First-principles data

PBEsol+SOC predicts that Ni3Ag3O4 in R-3m has a DOS within ~0.2 eV of E_F of 0.709 states/eV per atom, a largest atomic spin magnetic moment of 0.307 μ_B and a maximum on-site orbital magnetic moment (absolute value) of 0.011 μ_B.
rev-vdW-DF2 gives K3LuBr6 in C2/m, No. 12 a calculated minimum direct energy gap of 4.222 eV.
DFT-HSE06 gives MgLaNi2P2 in P-3m1 (-1.5% biaxial strain in the (11-20) plane) a DOS within ~0.2 eV of E_F of 0.315 states/eV per atom, an elastic strain energy of 5.567 meV per atom and a half-trace of the in-plane stress tensor (compression negative) of -3.870 GPa.
BLYP gives Co2FeZn in P4/mmm, No. 123 a cell volume per atom of 12 A^3/atom.